r2SCAN with HSE06 band edges predicts that interstitial Ta in GeTa2O6 (space group Cc) (in the growth that favours it most) (remark: further charges may be stable) has a defect formation energy with E_F halfway between the VBM and CBM of 3.38 eV.
r2SCAN predicts that Ni3(O2)4 (space group R-3) has a T_CW of 189 K.